clean W(110) surface, band of the skeletal bend at C bonded to two C, N and two W (mixed with the skeletal bend at CH bonded to two C and two W; skeletal bend at CH bonded to two C and W; the highest in wavenumber of 3 such; one mode per cell) at the reacting site after the step aniline → NHPh* + H* (aniline dissociates at a bond to H), 1.1 nm² cell; r2SCAN+rVV10 (remark: such values missed their lab check in r2SCAN+rVV10; the product may have lower forms); ν̃_harm 505 cm⁻¹
reaction Ir(MeCp)(cod)* → Ir(cod)* + (MeCp)* on Ir(211) precovered with 1.1 (MeCp) per nm², 1.82 nm² cell, cod: 1,5-cyclooctadiene; rev-vdW-DF2; breaking Ir-C bond distance at the TS 2.61 Å; imaginary frequency of the transition state (magnitude, rigid slab) 89 cm⁻¹; transition-state net Bader charge of the adsorbate -0.34 e; ΔE_ZPE‡ for the forward reaction -0.07 eV